{"formula": "4H-SiC", "case": "complex of a Si-on-C antisite defect and substitutional Sc on the Si site, 4H polytype, charge +3, on the Si site with 4 C at 1.88 to 1.89 Å and the C site with 4 Si at 1.89 Å, atom: Sc with 6 Si at 2.30 to 2.82 Å and 4 C at 2.36 to 2.69 Å, part of the defect", "xc": "r2SCAN", "QTAIM atomic charge of Sc in the ground state [e]": 1.24}
{"formula": "NbAl3", "sg": "I4/mmm", "case": "substitutional Ge on the Al site, most favorable crystallographically distinct site, rich conditions limited only by the pure elements or spontaneous vacancies, no other intermetallics or compounds included", "xc": "RPBE on r2SCAN geometries", "remark": "not checked against measurements", "solution energy of Ge under Nb-rich conditions, relative to bulk Ge [eV]": -0.07, "solution energy of Ge under Al-rich conditions, relative to bulk Ge [eV]": 0.49}
{"formula": "hydroxylated rutile SnO2(110) with terminal OH groups at 4.7 per nm² and bridging OH groups at 4.7 per nm²", "case": "F atom (in F5W; bonded to W) of the adsorbed product of the step O-H* + WF6 → O-WF5* + HF, coverage 0.78 × 10¹⁴ cm⁻²", "xc": "r2SCAN on r2SCAN+rVV10 geometries", "remark": "the product may have lower forms; less sure, as electrons probably drifted into a level that the hole pulls down", "Bader charge on core-ionised F, counting the hole's positive charge [e]": 0.06, "adsorbate's uptake of Bader electrons in response to core ionisation (overstates the charge transfer)": 0.28}
{"formula": "Cu", "sg": "Fm-3m", "case": "ordered alloy with Ru on 1 of 16 Cu sites, Cu15Ru, neutral, Im-3m symmetry", "xc": "r2SCAN", "mean lattice parameter ⟨a⟩ (host-cell basis) [Å]": 3.593}
{"formula": "cleavage of SiH2I2* into SiHI2* + H* on a NiSi2(111) slab terminated by Si and pre-covered by 1.7 PF3 per nm²", "case": "simulation cell of 1.15 nm² in the surface plane", "xc": "harmonic transition-state theory on r2SCAN+rVV10//rev-vdW-DF2", "remark": "the same calculation in rev-vdW-DF2 missed its lab check on clean surfaces' barriers; an adsorbed state may be short-lived", "log₁₀ of the forward rate constant kf (s⁻¹) at 200 °C": 7.3, "log₁₀ of the forward rate constant kf (s⁻¹) at 300 °C": 8.2, "log₁₀ of the forward rate constant kf (s⁻¹) at 400 °C": 8.9, "log10(k_rev/s⁻¹) at 300 °C, per site at unit coverages": -2.3}
{"formula": "gaseous GeMe4", "case": "name: tetramethylgermane", "xc": "binary-encounter-Bethe (BEB) theory on G0W0 levels//ωB97X-D3(BJ)", "remark": "not checked against measurements", "Maxwell-averaged electron ionisation rate coefficient ⟨σv⟩ at Te = 2 eV [m³/s]": 3.6e-16, "Maxwell-averaged electron ionisation rate coefficient ⟨σv⟩ at Te = 3 eV [m³/s]": 3.2e-15, "Maxwell-averaged electron ionisation rate coefficient ⟨σv⟩ at Te = 5 eV [m³/s]": 2.2e-14, "Maxwell-averaged electron ionisation rate coefficient ⟨σv⟩ at Te = 10 eV [m³/s]": 1.2e-13}
{"formula": "argutite (GeO2)", "case": "substitutional As on the Ge site, μ_tot(q = 0) = 1 μB, μ_tot(q = -1) = 0 μB", "xc": "r2SCAN", "remark": "one charge is never the lowest (negative U); one charge would lose its carrier to a band; such values missed their lab check", "relaxation energy in charge state 0, from the equilibrium geometry of charge state -1 [eV]": 1.01, "Huang-Rhys parameter for charge state 0, from the relaxed geometry of charge state -1": 19, "accepting-mode phonon energy ħΩ for charge state 0, along the 0/-1 configuration coordinate [meV]": 43, "accepting-mode phonon energy ħΩ for charge state -1, along the 0/-1 configuration coordinate [meV]": 56, "full width at half maximum of the emission band at 0 K for hole capture at charge -1 [eV]": 0.64}
{"formula": "baddeleyite (ZrO2)", "case": "complex of substitutional Y on the Zr site and substitutional Mg on the Zr site, most stable configuration of each charge state", "xc": "HSE06", "remark": "not checked against measurements", "formation enthalpy change ΔHf of the defect (q = -1, EF = E_VBM) at -1.5% hydrostatic volumetric strain [meV]": 116, "formation enthalpy change ΔHf of the defect (q = -1, EF = E_VBM) at +1.5% hydrostatic volumetric strain [meV]": -76, "formation energy at -2% (001) biaxial strain relative to the unstrained crystal, charge state -1, Fermi level at the valence band maximum [meV]": 285, "formation energy at +2% (001) biaxial strain relative to the unstrained crystal, charge state -1, Fermi level at the valence band maximum [meV]": -308, "formation energy relative to the unstrained crystal at -1% strain under [100] uniaxial stress, charge -1, Fermi energy at the valence band edge [meV]": 125, "formation energy relative to the unstrained crystal at +1% strain under [100] uniaxial stress, charge -1, Fermi energy at the valence band edge [meV]": -121}
{"formula": "α-cristobalite SiO2(101) with 4.9 single silanols per nm²", "case": "band of the Hf-O stretch of O bonded to C and Hf (mixed with the bend of OH bonded to Hf and Si; one mode per cell) at the reacting site after the step O-HfCl3* + MeOH → O-HfCl2(OMe)* + HCl (earlier: HfCl4 binds at O-H and loses Cl as HCl), 1.6 nm² cell", "xc": "PBEsol", "remark": "not checked against measurements; the product may have lower forms; less sure, as it couples to atoms that were held; rough, from few k-points", "IR intensity per cell summed over both in-plane directions [km/mol]": 95}
{"formula": "Ga interstitial near the amorphous HfO2/amorphous In3GaZn2O8 interface", "case": "3.5 Å into the amorphous HfO2 from interface 1, bonded to 5 O at charge +3, bonded to 1 Hf + 3 O at charge +1", "xc": "r2SCAN", "remark": "one site in one model; one charge is only metastable; not converged with the cell's size; the same calculation in HSE06 missed its lab check", "Et − Ev (+3/+2), a-In3GaZn2O8 [eV]": 2.43, "Et − Ev (+3/+1), a-In3GaZn2O8 [eV]": 1.93, "Et − Ev (+2/+1), a-In3GaZn2O8 [eV]": 1.44}
{"formula": "amorphous In-Ga-Zn-O (In:Ga:Zn = 3:2:1)", "case": "O atom (bonded to 2 In and 1 Ga; 3.57 Å from the defect) at interstitial H (charge +1; as a hydroxyl; nearest metals Ga at 2.4 Å, Zn at 2.7 Å, In at 2.7 Å, Ga at 2.8 Å and In at 3.2 Å)", "xc": "LAK on r2SCAN geometries", "remark": "such values missed their lab check; a learned potential made the glass", "¹⁷O NMR quadrupolar coupling parameter C_Q [MHz]": 5.10}
{"formula": "MgO", "sg": "Fm-3m", "case": "Pb on Mg's site, charge 0, atom: Mg with 6 O at 1.95 to 2.13 Å, 4.3 Å from the defect", "xc": "PBEsol ΔSCF on r2SCAN geometries", "remark": "such values missed their lab check, which had only other elements; the frozen core may make Mg's shifts 10 to 20% too large", "EB(Mg 2p) − EB(Mg 2p, perfect crystal) [eV]": -0.35}
{"formula": "theta-Al2O3", "case": "C_i diffusion, path: the lowest for long-range travel along one line, charge -2", "xc": "r2SCAN", "remark": "it may have changed its form; not checked against measurements", "Em at +2% biaxial (001) in-plane strain [eV]": 1.561}
{"formula": "CH3C(CH2)CH3 adsorbed on Si-terminated Mo3Si(110) precovered with 14.8 Si per nm²", "case": "1.35 nm² cell", "xc": "optB88-vdW//rev-vdW-DF2", "remark": "the same calculation in rev-vdW-DF2 missed its lab check on clean surfaces; the surface itself rearranges; the layer rearranges into a higher form than its reference, and a lower one may exist; an adsorbed state may be short-lived; the layer has a lower arrangement that the search missed", "chemisorption or physisorption energy (negative if bound) [eV]": -1.85}
{"formula": "dissociation step *CH3C(C)CH → *CH3CCH + *C on the (110) facet of CoAl terminated by both Al and Co", "xc": "harmonic transition-state theory on RPBE//rev-vdW-DF2", "log10(k_rev/s⁻¹) at 300 °C, per site at unit coverages": 1.5}
{"formula": "ZrSiO4", "sg": "I4_1/amd", "case": "complex of a vacant O site and substitutional F on the O site, charge 0, spin 1/2, about Cs symmetry, nucleus: Zr with 7 O at 2.10 to 2.29 Å, 3.01 Å from the atom with the most spin", "xc": "HSE06", "remark": "hardly checked against measurements for such a metal; this charge is never the stable one; much of the isotropic part may be the PAW potential's error; the isotropic part is numerically unsure by about 3 MHz; the orbital term is left out, and may be large; the isotropic part lacks core polarization", "⁹¹Zr isotropic hyperfine coupling constant [MHz]": -19.9}